{"formula": "gaseous GeCl2(OMe2)⁺", "case": "doublet, cation of: dichloro(dimethyl ether)germanium", "xc": "ωB97X-D3(BJ)", "distance between the central Ge atom and a coordinating Cl atom [Å]": 2.103, "distance between Ge and O [Å]": 1.944, "Cl–Ge–Cl angle [deg]": 114, "∠Cl–Ge–O [deg]": 102}
{"formula": "gaseous GeCl3(O2CH)", "case": "name: trichloro(formato)germane", "xc": "ωB97X-D3(BJ)", "distance between the central Ge atom and a coordinating Cl atom [Å]": 2.106, "min. Ge-O distance (centre to ligand) [Å]": 1.795, "longest Ge–O distance from the central atom to a ligand [Å]": 2.860, "Cl-Ge-Cl bond angle (min.) [deg]": 109, "widest angle at germanium between two Ge–Cl bonds [deg]": 112, "narrowest Cl–Ge–O angle [deg]": 84}